a-Si-H-N (30 at.% H and 6 at.% N, balance Si, 2.162 g/cc) by r²SCAN (remark: a learned potential made the glass) -> total dielectric constant (electronic + ionic) 12.3
a-N-Si-B-H (26 at.% Si, 13 at.% B and 12 at.% H, balance N, 2.639 g/cc) by r²SCAN (remark: a learned potential made the glass) -> total dielectric constant (electronic + ionic) 7.14
amorphous Si65N27C8 at 2.417 g/cm³ by r²SCAN (remark: a learned potential made the glass) -> total dielectric constant (electronic + ionic) 13.4
a-SiMgOxNy (Si:Mg = 95:5, O:N = 83:17) by r²SCAN (remark: a learned potential made the glass) -> total dielectric constant (electronic + ionic) 5.04
a-B0.5C0.18N0.32 (2.855 g/cc) by r²SCAN (remark: a learned potential made the glass) -> total dielectric constant (electronic + ionic) 10.2
amorphous Si79Zr21 oxynitride with 40% N by r²SCAN with HSE06's shift (remark: a learned potential made the glass) -> calculated Tauc gap energy E_T 3.99 eV, index of refraction at 633 nm 1.875
a-SiAlOxNy (Si:Al = 95:5, O:N = 5:95) by r²SCAN (remark: a learned potential made the glass) -> total dielectric constant (electronic + ionic) 9.05
amorphous Nb37Al35La28 oxide by r²SCAN+rVV10 (remark: a learned potential made the glass) -> density 4.854 g/cc, Young's modulus of elasticity 99.1 GPa, cation coordination number (mean) 5.80, mean bond distance 2.127 angstrom, energy of formation ΔE_f -3.26 eV atom⁻¹
amorphous Si61Al39 oxynitride with 40% N by r²SCAN (remark: a learned potential made the glass) -> total dielectric constant (electronic + ionic) 7.27
a-Si–B–C (5 at.% Si, 7 at.% B and 88 at.% C, 3.206 g/cc) by r²SCAN with HSE06's shift (remark: a learned potential made the glass; this method failed a lab check: refractive index) -> index of refraction at 633 nm 2.991
a-Si0.86B0.14O1.93 by r²SCAN (remark: a learned potential made the glass) -> total dielectric constant (electronic + ionic) 3.67
a-Al0.64Ge0.27Y0.09O1.635 by r²SCAN+rVV10 (remark: a learned potential made the glass) -> density 3.888 g/cc, Young's modulus of elasticity 133 GPa, cation coordination number (mean) 4.84, mean bond distance 1.877 angstrom, energy of formation ΔE_f -2.84 eV atom⁻¹
Ni0.5Fe0.32Nb0.05B0.13 metallic glass by r²SCAN (remark: a learned potential made the glass) -> density 8.163 g/cc, average CN 12.2, mean bond distance 2.487 angstrom, energy of formation ΔE_f -0.0197 eV atom⁻¹
a-Ge0.37As0.22Te0.3S0.11 by r²SCAN with HSE06's shift (remark: a learned potential made the glass) -> index of refraction at 1550 nm 4.124
a-Ge0.1Sb0.28Se0.57S0.05 by r²SCAN with HSE06's shift (remark: a learned potential made the glass) -> index of refraction at 1550 nm 2.907
Fe0.72W0.08B0.2 metallic glass by r²SCAN (remark: a learned potential made the glass) -> density 8.681 g/cc, average CN 12.1, mean bond distance 2.499 angstrom, energy of formation ΔE_f 0.0871 eV atom⁻¹
a-SiOxNy (O:N = 34:66) by r²SCAN (remark: a learned potential made the glass) -> total dielectric constant (electronic + ionic) 7.10
a-Ga0.26Ge0.12Te0.62 by r²SCAN with HSE06's shift (remark: a learned potential made the glass; this method failed a lab check: Tauc gap, between like materials) -> calculated Tauc gap energy E_T 0.823 eV
a-Si0.14As0.27S0.59 by r²SCAN+D3 (remark: a learned potential made the glass) -> per-atom formation energy -0.311 eV atom⁻¹
a-SiAlCaOxNy (Si:Al:Ca = 60:25:15, O:N = 67:33) by r²SCAN (remark: a learned potential made the glass) -> total dielectric constant (electronic + ionic) 8.02
amorphous Si37S63 by r²SCAN (remark: a learned potential made the glass) -> total dielectric constant (electronic + ionic) 4.89
a-Si0.68B0.22P0.1O1.94 by r²SCAN (remark: a learned potential made the glass) -> total dielectric constant (electronic + ionic) 3.72
amorphous Ge35Sb15S50 by r²SCAN with HSE06's shift (remark: a learned potential made the glass; this method failed a lab check: Tauc gap, between like materials) -> calculated Tauc gap energy E_T 1.15 eV
a-BYSiAlOxNy (B:Y:Si:Al = 34:30:19:17, O:N = 95:5) by r²SCAN with HSE06's shift (remark: a learned potential made the glass) -> calculated Tauc gap energy E_T 6.23 eV, index of refraction at 633 nm 1.730
amorphous Si51Ca30Al19 oxynitride with 40% N by r²SCAN with HSE06's shift (remark: a learned potential made the glass) -> calculated Tauc gap energy E_T 5.12 eV, index of refraction at 633 nm 1.802
a-Si0.26Sb0.05Te0.51Se0.18 by r²SCAN (remark: a learned potential made the glass) -> total dielectric constant (electronic + ionic) 10.2
a-Al0.74Sc0.26O1.5 by HSE (remark: a learned potential made the glass) -> calculated bandgap energy with band tails included 5.35 eV
amorphous Zn51W20Si19Sn10 oxide by r²SCAN+rVV10 (remark: a learned potential made the glass) -> density 5.352 g/cc, Young's modulus of elasticity 64.6 GPa, cation coordination number (mean) 4.58, mean bond distance 1.901 angstrom, energy of formation ΔE_f -2.09 eV atom⁻¹
a-Ge0.5Te0.36S0.14 by r²SCAN with HSE06's shift (remark: a learned potential made the glass; this method failed a lab check: Tauc gap, between like materials) -> calculated Tauc gap energy E_T 0.425 eV
a-Mg0.5Si0.5O1.5 by r²SCAN+rVV10 (remark: a learned potential made the glass) -> density 2.738 g/cc, Young's modulus of elasticity 90.1 GPa, cation coordination number (mean) 4.40, mean bond distance 1.846 angstrom, energy of formation ΔE_f -2.98 eV atom⁻¹
a-Zr0.5Ti0.3Te0.2O2 by r²SCAN+rVV10 (remark: a learned potential made the glass) -> density 5.002 g/cc, Young's modulus of elasticity 102 GPa, cation coordination number (mean) 5.75, mean bond distance 2.052 angstrom, energy of formation ΔE_f -3.04 eV atom⁻¹
Co0.85Ta0.08Nb0.07 metallic glass by r²SCAN (remark: a learned potential made the glass) -> density 9.908 g/cc, average CN 12.6, mean bond distance 2.577 angstrom, energy of formation ΔE_f 0.0779 eV atom⁻¹